Calculated properties

With r²SCAN+rVV10, we obtain for TiO<sub>2</sub> (101) [I4<sub>1</sub>/amd] on zinc-blende BN (110) an interface separation energy of 1.39 J/m², a minimum atom–atom distance between film and substrate of 1.51 Å and an interface dipole of -1.37 eV. With r²SCAN+rVV10, we obtain for Zn<sub>2</sub>V<sub>2</sub>O<sub>7</sub> (021) on rhombohedral LaAlO<sub>3</sub> (11-20) an interface separation energy of 1.69 J/m², a minimum atom–atom distance between film and substrate of 1.85 Å and an interface dipole of 1.71 eV. With r²SCAN+rVV10 with HSE06 band edges, we obtain for Fm-3m NaI(110) on Pmn21 Ag3PS4(100) a hole barrier from the film into the substrate of -0.857 eV and an electron barrier from the substrate into the film of 1.32 eV. Calculations on YGe (010) on CaBr<sub>2</sub> (010) with r²SCAN+rVV10 yield a minimum atom–atom distance between film and substrate of 2.82 Å and an interface dipole of -0.210 eV. Calculations on BaPd (010) on ZrN (100) with r²SCAN+rVV10 yield an interface separation energy of 0.680 J/m², a minimum atom–atom distance between film and substrate of 3.00 Å and a Φ(film) − Φ(substrate) of 0.0791 eV. Calculations on AlP (110) on a CaMg<sub>2</sub>As<sub>2</sub> (0001) substrate with r²SCAN+rVV10 with HSE06 band edges yield a hole barrier from the film into the substrate of -0.602 eV and an electron barrier from the substrate into the film of -0.179 eV. Calculations on tetragonal Zn<sub>2</sub>GaTaN<sub>4</sub> (space group I-42m, No. 121) with DD-RSH-CAM with spin-orbit coupling yield a theoretical excess of the smallest direct bandgap over the fundamental bandgap at the DD-RSH-CAM level of 0.15 eV. With r²SCAN0, we obtain for Be2HfF8 (space group P4/nnc) a theoretical band gap of 10.4 eV. With r²SCAN+rVV10 with HSE06 band edges, we obtain for a CoSi<sub>2</sub> (110) contact on AlN (11-20) (remark: this method failed a lab check: a barrier's change between two metals on one substrate) an n-type Schottky barrier of 2.52 eV and a p-type Schottky barrier of 3.13 eV. Calculations on MgO (100) on a GeSb<sub>2</sub>Te<sub>4</sub> (0001) substrate with r²SCAN+rVV10 with HSE06 band edges yield a hole barrier from the film into the substrate of -1.73 eV and an electron barrier from the substrate into the film of 4.74 eV. With DFT (r2SCAN), we obtain for Hf6BSb2 (space group P-62m) a theoretical band gap of 0.0 eV. Calculations on Fm-3m Au(111) on R-3 CaPdF6(01-12) with r²SCAN+rVV10 with HSE06 band edges (remark: this method failed a lab check: a barrier's change between two metals on one substrate) yield an n-type Schottky barrier of 0.711 eV and a p-type Schottky barrier of 3.72 eV. With r²SCAN+rVV10, we obtain for PbBrF (001) on AuI (001) an interface separation energy of 0.257 J/m², a minimum atom–atom distance between film and substrate of 3.94 Å and an interface dipole of 0.412 eV. With r²SCAN+rVV10 with HSE06 band edges, we obtain for InP (110) on a MgH<sub>2</sub> (110) substrate a hole barrier from the film into the substrate of 2.16 eV and an electron barrier from the substrate into the film of -1.34 eV. Calculations on RbF (100) on a tetragonal BaTiO<sub>3</sub> (100) substrate, fit 2 with r²SCAN+rVV10 with HSE06 band edges yield a hole barrier from the film into the substrate of -1.92 eV and an electron barrier from the substrate into the film of 2.54 eV. With r²SCAN+rVV10 with HSE06 band edges, we obtain for monoclinic HfO<sub>2</sub> (11-1) on a TaON (11-1) substrate a hole barrier from the film into the substrate of -1.09 eV and an electron barrier from the substrate into the film of 1.50 eV.